Computed values

With HSE06, we obtain for Pt₁₀PdAu (C2/m, No. 12) an electronic DOS in a window of about ±0.4 eV centered on the Fermi energy of 0.971 states/eV per atom, a largest normal-mode wavenumber at the simulation cell's Brillouin-zone center of 207.4 cm-1 and a ΔE_mix vs. Cmmm Pt₅Pd and Cmmm Pt₅Au of 4.366 meV atom⁻¹.
With GFN1-xTB (tight binding), we obtain for 1T-titanium disulfide (remark: doubtful: it relaxed to a cell whose proportions differ from the given one's by over 8%) an electronic DOS in a window of about ±0.4 eV centered on the Fermi energy of 1.685 states/eV per atom and a largest normal-mode wavenumber at the simulation cell's Brillouin-zone center of 313.4 cm-1.
Calculations on PtSSe (P3m1, No. 156) (under 4 GPa pressure) with HSE06+D3(BJ) yield an electronic DOS in a window of about ±0.4 eV centered on the Fermi energy of 0.143 states/eV per atom.
With r²SCAN, we obtain for NbAg₃Au (Cm, No. 8) an electronic DOS in a window of about ±0.4 eV centered on the Fermi energy of 0.739 states/eV per atom, a largest normal-mode wavenumber at the simulation cell's Brillouin-zone center of 181.1 cm-1 and a ΔE_mix vs. I4/m NbAu₄ and I4/m NbAg₄ of -43.07 meV atom⁻¹.
Calculations on CaCo₂SiSb (Fmm2, No. 42) with LDA yield an electronic DOS in a window of about ±0.4 eV centered on the Fermi energy of 0.679 states/eV per atom.
Calculations on Hf₆Mo₂WPd₃ (Cmmm, No. 65) with PBEsol (remark: doubtful: it relaxed to a cell whose proportions differ from the given one's by over 8%) yield an electronic DOS in a window of about ±0.4 eV centered on the Fermi energy of 0.678 states/eV per atom, a VRH shear modulus G of 64.15 GPa, an E_VRH of 171.1 GPa, a largest normal-mode wavenumber at the simulation cell's Brillouin-zone center of 206.4 cm-1, a ΔE_mix vs. P4/mmm Hf₂MoPd and P4/mmm Hf₂WPd of 0.609 meV atom⁻¹ and a Hill-averaged Poisson ratio of 0.334.
With r²SCAN+rVV10, we obtain for Ga₂AlBi₃ (Pmm2, No. 25) an electronic DOS in a window of about ±0.4 eV centered on the Fermi energy of 0.073 states/eV per atom.
With HSE06, we obtain for PtAu (R-3m, No. 166) an electronic DOS in a window of about ±0.4 eV centered on the Fermi energy of 0.409 states/eV per atom.
Calculations on VRh3 (R-3m) with vdW-DF-C09 yield an electronic DOS in a window of about ±0.4 eV centered on the Fermi energy of 0.761 states/eV per atom.
Calculations on MgSc₂Hf (Cmmm, No. 65) with r²SCAN+D3(BJ) yield an electronic DOS in a window of about ±0.4 eV centered on the Fermi energy of 0.958 states/eV per atom.
Calculations on Ir4NiPd3Si4 (I-42m) with AM05 yield an electronic DOS in a window of about ±0.4 eV centered on the Fermi energy of 0.669 states/eV per atom.
With r²SCAN+SOC, we obtain for La2PtGe3 (Pmm2) an electronic DOS in a window of about ±0.4 eV centered on the Fermi energy of 0.428 states/eV per atom.